{"compound": "Ba₃TiSn₂O₉", "space_group": "P-3m1", "method": "r2SCAN", "splitting of the top two valence bands [eV]": 0.00}
{"compound": "Li₉Mg₃(PO₄)₄F₃", "space_group": "P6₃", "method": "r2SCAN", "splitting of the top two valence bands [eV]": 0.01}
{"compound": "CsPH", "space_group": "P1", "method": "r2SCAN+rVV10", "splitting of the top two valence bands [eV]": 0.21}
{"compound": "MgGeTeO₆", "space_group": "P-31c", "method": "r2SCAN", "splitting of the top two valence bands [eV]": 0.00}
{"compound": "FrMgGaF₆", "space_group": "Imma", "method": "r2SCAN", "splitting of the top two valence bands [eV]": 0.00}
{"compound": "BaTiO₃", "space_group": "P2₁/m", "method": "r2SCAN", "splitting of the top two valence bands [eV]": 0.01}
{"compound": "SrGe₆N₈", "space_group": "Imm2", "method": "r2SCAN", "splitting of the top two valence bands [eV]": 0.16}
{"compound": "CsK₂F₃", "space_group": "P-3m1", "method": "r2SCAN", "splitting of the top two valence bands [eV]": 0.00}